Calculated properties

Compound  System  Method  Remark  Result
Si(111) with a single hydrogen atom chemisorbed on each first-layer silicon atom  etch step (*Si)GeH2(OH) → *SiH + GeH(OH)(g) (GeH(OH) leaving), supercell cross-section 1.15 nm²  transition-state theory on rev-vdW-DF2//r2SCAN+rVV10  r2SCAN+rVV10 missed its lab check on barriers  log10 rate constant for passage through the transition state (s⁻¹, T = 25 °C) -9.1; log10 rate constant for passage through the transition state (s⁻¹, T = 250 °C) 0.3; log10 rate constant for passage through the transition state (s⁻¹, T = 600 °C) 5.4
amorphous In-Ga oxide (In:Ga = 1:5)  O atom (bonded to 3 Ga; 3.71 Å from the defect) at an O vacancy (charge 0; the missing O was bonded to 3 Ga; nearest metals Ga at 1.5 Å, Ga at 1.6 Å, Ga at 2.2 Å, Ga at 3.5 Å and Ga at 3.9 Å)  LAK on r2SCAN geometries  such values missed their lab check; a learned potential made the glass  C_Q (e²qQ/h) of ¹⁷O 4.60 MHz
ZrCp(NMe2)3 adsorbed on bare AlN(10-10)  adsorbed as the whole molecule, 0.59 per square nanometre  rev-vdW-DF2//r2SCAN+rVV10  not checked against measurements; partly dissociated, with a bond stretched by over 18%; at best metastable, as a reacted form is lower in r2SCAN+rVV10  electronic adsorption energy ΔE_ads, exothermic negative -3.93 eV
underdense amorphous InGaZnO4 of density 5.53 g/cm³  Ga atom (bonded to 5 O; 2.97 Å from the defect) at interstitial H (charge -1; as a hydroxyl; nearest metals Zn at 2.3 Å, Zn at 2.4 Å, Ga at 3.0 Å, In at 3.0 Å and Zn at 3.0 Å)  r2SCAN  not checked against measurements; a learned potential made the glass; metals trap two of the electrons, and in HSE06 such forms are almost never as stable as charge +1; includes a lasting rearrangement of the glass; without the cell's charged background, about 0.2 eV higher per unit of positive charge; with the core hole its sign may differ  ΔE_B(Ga 1s, initial state) with respect to the pristine-film Ga average -0.03 eV; initial-state Ga 1s core-level binding energy shift relative to the same atom in the defect-free structure -0.19 eV
a-InGaZnO (In:Ga:Zn = 2:2:1)  O atom (bonded to 3 In at 2.05 to 2.14 Å), quenched sample no. 2, free of defects  r2SCAN  such values missed their lab check; a learned potential made the glass  C_Q (e²qQ/h) of ¹⁷O 3.32 MHz; quadrupolar asymmetry 0.75
a-InGaZnO (In:Ga:Zn = 2:1:2)  O atom (bonded to 2 In and 1 Ga at 1.79 to 2.09 Å), quenched sample no. 4, free of defects  r2SCAN  such values missed their lab check; a learned potential made the glass  C_Q (e²qQ/h) of ¹⁷O 5.19 MHz; quadrupolar asymmetry 0.52
PH3 adsorbed on Al/Rh-terminated RhAl(110)  -  detailed balance with unit sticking on RPBE//rev-vdW-DF2  the same calculation in rev-vdW-DF2 missed its lab check on binding energies  log10 of the desorption rate constant in s⁻¹ at 200 °C 5.0; log10 of the desorption rate constant in s⁻¹ at 300 °C 6.8; log10 of the desorption rate constant in s⁻¹ at 400 °C 8.0
α-cristobalite SiO2(101) with 4.9 single silanols per nm²  etch step (*O)3Si(OH) + HI(g) → (*O)3SiI + H2O(g) (HI replacing OH), 1.63 nm² cell  ωB97M-V//r2SCAN+rVV10 with a CCSD(T) cluster correction  r2SCAN+rVV10 missed its lab check on barriers  activation barrier relative to the adsorbed state 1.07 eV; E_TS − E_separated reactants 0.88 eV; reverse reaction barrier with the products still adsorbed 0.91 eV